First-principles data

Sr5Au2O8 (I4/mmm, #139), start: r²SCAN / G0W0@r2SCAN / smallest vertical quasi-particle gap at the G₀W₀ level with an r²SCAN reference 3.39 eV / energy difference between the lowest direct and fundamental quasiparticle gaps (G₀W₀, r²SCAN starting point) 0.00 eV